DFT results

When PbSnSe2 (P4mm) is calculated with rev-vdW-DF2 (remark: doubtful: the cell is unstable against strain in DFT), the elastic modulus C11 is 21.54 GPa, the elastic modulus C12 is 76.92 GPa, the elastic modulus C13 is 16.59 GPa, the elastic modulus C33 is 32.71 GPa and the elastic modulus C44 is 2.57 GPa. We ran PET-OMat-S (machine-learned potential) on Au3Cu3Sn2 (P-6m2) and found that its elastic modulus C11 is 55.65 GPa, its elastic modulus C12 is 117.6 GPa, its elastic modulus C13 is 88.38 GPa, its elastic modulus C33 is 141.2 GPa and its elastic modulus C44 is 42.56 GPa. When tetragonal RbTi2CP (#99) is calculated with DFT-PBEsol, the elastic modulus C11 is 126.6 GPa, the elastic modulus C12 is 70.32 GPa, the elastic modulus C13 is 16.10 GPa, the elastic modulus C33 is 58.96 GPa and the elastic modulus C44 is 0.05 GPa. When Mn2AlNbS6 (R3) is calculated with PET-OMat-S (machine-learned potential), the elastic modulus C11 is 65.12 GPa, the elastic modulus C12 is 62.43 GPa, the elastic modulus C13 is 16.81 GPa, the elastic modulus C33 is 53.92 GPa and the elastic modulus C44 is 15.77 GPa. We ran DFT-PBE on tetragonal HfGeO4 (#115) (remark: doubtful: the cell is unstable against strain in DFT) and found that its elastic modulus C11 is 238.9 GPa, its elastic modulus C12 is 259.6 GPa, its elastic modulus C13 is 72.80 GPa, its elastic modulus C33 is 178.9 GPa and its elastic modulus C44 is -662.8 GPa. We ran DFT-PBE on YAlP2 (P3m1) (on the lattice of InAlP2) and found that its elastic modulus C11 is 97.63 GPa, its elastic modulus C12 is 75.95 GPa, its elastic modulus C13 is 78.27 GPa, its elastic modulus C33 is 109.2 GPa and its elastic modulus C44 is -36.70 GPa. When FeRu (Pm-3m) is calculated with DFT-PBEsol (remark: not the ground state; doubtful), the elastic modulus C11 is 322.8 GPa, the νH is 0.316 and the polycrystalline longitudinal sound velocity is 6.146 km s⁻¹. We ran SevenNet-0 (machine-learned potential) on Ru (Im-3m) (remark: doubtful: the cell is unstable against strain in DFT) and found that its elastic modulus C11 is 311.7 GPa, its elastic modulus C12 is 322.8 GPa and its elastic modulus C44 is 30.72 GPa. We ran PET-OMat-S (machine-learned potential) on hexagonal PdNi2 (#194) and found that its elastic modulus C11 is 198.6 GPa, its elastic modulus C12 is 260.5 GPa, its elastic modulus C13 is 74.80 GPa, its elastic modulus C33 is 356.0 GPa and its elastic modulus C44 is 11.93 GPa. We ran rigid-ion Morse (force field) on tetragonal SrAl2TiO6 (#123) and found that its elastic modulus C11 is 207.1 GPa, its elastic modulus C12 is 224.1 GPa, its elastic modulus C13 is 131.5 GPa, its elastic modulus C33 is 314.6 GPa and its elastic modulus C44 is 36.38 GPa. When cubic LiAgO (#216) is calculated with PBE+D3(BJ) (remark: doubtful), the elastic modulus C11 is 126.9 GPa, the elastic modulus C12 is 61.36 GPa and the elastic modulus C44 is -295.9 GPa. We ran PET-OMAD-S (machine-learned potential) on trigonal BePbSSe (#156) and found that its elastic modulus C11 is 73.41 GPa, its elastic modulus C12 is 27.01 GPa, its elastic modulus C13 is 20.37 GPa, its elastic modulus C33 is 61.51 GPa and its elastic modulus C44 is -17.29 GPa. When In3BP3Sb (P3m1) is calculated with PET-OMat-S (machine-learned potential), the elastic modulus C11 is 53.63 GPa, the elastic modulus C12 is 54.22 GPa, the elastic modulus C13 is 42.91 GPa, the elastic modulus C33 is 135.0 GPa and the elastic modulus C44 is 23.20 GPa. When delta-ZrH2 (#225) is calculated with SevenNet-l3i5 (machine-learned potential) (remark: doubtful: the cell is unstable against strain in DFT), the elastic modulus C11 is 120.2 GPa, the elastic modulus C12 is 143.8 GPa and the elastic modulus C44 is 14.66 GPa. When cubic PdFe (#221) is calculated with MACE-MPA-0 (machine-learned potential) (remark: not the ground state), the elastic modulus C11 is 97.25 GPa, the elastic modulus C12 is 172.5 GPa and the elastic modulus C44 is 92.27 GPa. When tetragonal SiCO4 (#125) is calculated with MACE-MPA-0 (machine-learned potential) (remark: doubtful: the cell is unstable against strain in DFT), the elastic modulus C11 is 163.7 GPa, the elastic modulus C12 is 755.7 GPa, the elastic modulus C13 is 258.1 GPa, the elastic modulus C33 is 859.0 GPa and the elastic modulus C44 is 119.1 GPa.